Simulation summary

Crystal	Case	Method	Remark	Infrared intensity (per cell, field normal to the surface) [km/mol]
α-cristobalite SiO2(101) with 4.9 single silanols per nm²	band of the O-H stretch of hydrogen-bonded OH bonded to Si (one mode per cell) at the reacting site before the step Hf-O-H* + Zr(NMe2)4 → Hf-O-Zr(NMe2)3* + HNMe2 (earlier: HfCl4 binds at O-H and loses Cl as HCl, then H2O replaces the grafted group's Cl with OH, releasing HCl (three times)), 1.6 nm² cell	r2SCAN+rVV10	not checked against measurements	250